{"formula": "ordered W₀.₇₅Mo₀.₂₅O₃", "sg": "No. 99", "case": "neutral W monovacancy (site 3 of 3), 32-atom cell", "xc": "revPBE", "remark": "doubtful: the moment doesn't fit the electron count, so bands are partly filled on this k-mesh", "total magnetization of the cell [μ_B]": 5.807, "maximum site-projected spin moment [μ_B]": 0.887}
{"formula": "Mo3S4Te2", "case": "sheet", "xc": "PBEsol", "lattice parameter a [angstrom]": 3.254, "cell parameter along the b axis [angstrom]": 16.79, "distance between the outermost atomic planes [angstrom]": 3.519}
{"formula": "ordered In₀.₅Ga₀.₅PN₂O", "sg": "No. 1", "xc": "revPBE", "conduction-band effective mass [m0]": 0.43}
{"formula": "B2 AlIr", "sg": "No. 221", "case": "Fe substituting for Al, 1 in 16", "xc": "PBEsol", "ΔE_sub [eV]": 1.98}
{"formula": "Na2SiO3", "sg": "Cmc21", "case": "Cl substituting for O (4-fold site), 1 in 18", "xc": "LDA", "lattice parameter a [angstrom]": 10.50, "cell parameter along the b axis [angstrom]": 6.093, "unit cell dimension c [angstrom]": 4.930, "average distance from the impurity site to the 2 nearest atoms [angstrom]": 2.264, "relative change in volume per atom [%]": 6.818}
{"formula": "ordered Hf₀.₆Zr₀.₄N", "sg": "No. 166", "xc": "r2SCAN+SOC", "DOS within ~0.4 eV of EF [states/eV per atom]": 0.303}
{"formula": "KAuCl4", "sg": "I4/mcm", "case": "(100) surface, 10.6 Å film", "xc": "HSE06@PBE", "electron affinity χ [eV]": 5.05}
{"formula": "GeSi₅C₅Sn", "sg": "No. 156", "case": "B substituting for C (site 2 of 5), 20% B", "xc": "PBEsol", "DOS within ~0.4 eV of EF [states/eV per atom]": 0.162}
{"formula": "ordered In₀.₅Al₀.₅As₀.₇₅P₀.₂₅", "sg": "No. 42", "case": "neutral P on the Al site, 40-atom cell", "xc": "r2SCAN+D3(BJ)-ATM", "calculated maximum gap around the Fermi energy [eV]": 0.711, "calculated energy gap between occupied and unoccupied states [eV]": 0.711}
{"formula": "ScS", "case": "slab model of the (110) surface, about 11 Å thick", "xc": "PBEsol", "DOS within ~0.2 eV of EF [states/eV per atom]": 0.467}
{"formula": "ordered SnS₁.₅Se₀.₅", "sg": "No. 8", "case": "freestanding sheet, 2 layers", "xc": "PBE+D3(BJ)", "average nearest-neighbour interatomic distance [angstrom]": 2.607, "distance between the outermost atomic planes [angstrom]": 9.015, "average layer spacing d_avg [angstrom]": 5.897}
{"formula": "MgLa₃", "sg": "No. 221", "case": "(111) surface plane, 14.5 Å film", "xc": "PBE", "workfunction [eV]": 3.10}